We ran r2SCAN+DMFT at 600 K with no U on the anions and a fixed double counting on LaMnTe$_{4}$ (P4/nmm) (double counting: fixed, kelvin: 600, wavelength: 633) and found that its E$_{g}$ from paramagnetic DMFT optics is 0.0 eV, its DMFT-calculated reflectivity R at λ = 633 nm is 46 %, its α(633 nm) from DMFT is 30.0 per μm, its DMFT optical conductivity integrated up to 0.5 eV, normalized to the band-structure value is 88 %, its solar absorptivity of the planar metal surface from dynamical mean-field theory is 50 % and its DMFT luminous transmittance of a 10 nm thick metallic film is 65 %. We ran r2SCAN meta-GGA on CaNd$_{3}$Sc$_{4}$Te$_{8}$ (R$\bar{3}$m) and found that its second-highest principal plasma energy divided by the highest is 0.93, its integrated solar absorptance A$_{sol}$ of an optically flat surface is 52 %, its visible light transmittance of a film 10 nm thick is 82 %, its quasi-static Q$_{LSPR}$ (−ε$_{1}$/ε$_{2}$) at 633 nm is 0.02, its reflectivity at 633 nm is 23 % and its polarised reflectance contrast ΔR at 633 nm is 9 points.